Computed values

Crystal & Space group & Case & Functional & Result \\
\hline
Ge2NbSc2Ti & P-4m2, tetragonal & +3% (001) biaxial strain & PET-OMAD-S (machine-learned potential) & strain-induced change in total energy 18.54 meV per atom; mean in-plane stress σ∥ (positive = tensile) 5.218 GPa \\
C2I4O2Pt2 & C2/c, monoclinic & under 4 GPa & rVV10 & mean atomic volume 23.7 Å^3/atom \\